| crystal | space group | system | functional | remark | work function [eV] |
|---|---|---|---|---|---|
| orthorhombic W3CrB4(100) | Imm2 | 6.1 Å thick | PBEsol | - | 4.64 |
| tetragonal ZrTiCoPd(110) | P4mm | 4.2 Å thick | r2SCAN | - | 3.79 |
| FeCo4 | - | (0001) film, about 8 Å thick ({111} on the underlying cubic axes), with Pt for the outermost Co | vdW-DF2 | - | 5.32 |
| orthorhombic BaZn2Al5(100) | Immm | 10.6 Å thick | r2SCAN+SOC | - | 3.64 |
| TaRu3Ge2 | - | (101) film, slab thickness of about 11 Å, indexed in the ordered cell, Ru atoms nearest the surface replaced with Ni | PBEsol | - | 4.87 |
| MgPt2Zn2Ga2 | R-3m | (11-20) surface, 10.8 Å film | PBEsol | - | 4.58 |
| tetragonal Hf2Sb(001) | I4/mmm | 9.4 Å thick | HSEsol | - | 4.23 |
| cubic AuAgSb(110) | F-43m | 4.5 Å thick | optB88-vdW | doubtful | 4.92 |